Compound & Space group & Case & Functional & Remark & ΔE$_{sub}$ [eV] \\
\hline
Ta$_2$Ti$_6$Si$_5$Ge$_3$ & Pm & Zr at the Ta position (next to 3 Ge, 5 Si, 2 Ta and 2 Ti), 1 in 4 & HSE06 hybrid DFT & doubtful: it includes the strain energy of another functional's geometry & -0.63 \\